Simulation summary

The etch step H2O2(g) → H2O (near the surface, with no covalent bond to it) + O (on its neighbour Si and the site's own Si), with the surface's Si-Si (the named bond) parted (the first reaction of H2O2 near the Si-Si back bond of (*Si)SiF3; once the site has reacted with 2 HF) on Si(100)-(2×1), with one H on each dimer atom (1.18 nm² cell) was studied in transition-state theory on HSE06-D3(BJ)//r2SCAN+rVV10 with a ωB97M-V cluster correction (remark: r2SCAN+rVV10 missed its lab check on barriers; another bond may react more easily), where its common logarithm of the reaction frequency per free site in s⁻¹ at 25 °C, gas supplied at 1 Torr equals -12.7, its common logarithm of the reaction frequency per free site in s⁻¹ at 250 °C, gas supplied at 1 Torr equals -6.6, its common logarithm of the reaction frequency per free site in s⁻¹ at 600 °C, gas supplied at 1 Torr equals -3.1, its log10 of the rate constant (s⁻¹) from the adsorbed state at 25 °C equals -6.7, its log10 of the rate constant (s⁻¹) from the adsorbed state at 250 °C equals 1.1 and its log10 of the rate constant (s⁻¹) from the adsorbed state at 600 °C equals 5.3.